(1̄11)-oriented hydroxylated monoclinic HfO₂ with 2.3 terminal OH per nm² and 2.3 bridging OH per nm², recoil ejection of O from the surface, kick along the outward normal to the O atom, which has 3 O-Hf bonds to the surface and lies 1.75 Å below the highest atom, 1.31 nm² cell at 0 K by r²SCAN+rVV10 on r²SCAN geometries (remark: not checked against measurements) => rigid dissociation energy for loss of neutral O (no atoms relaxed) 9.76 eV